First-principles data

Sc2Se2Te [No. 71] was studied in GAM, where its calculated electronic band gap equals 0.91 eV. YSrNO [No. 123] was studied in r2SCAN, where its calculated electronic band gap equals 0.97 eV.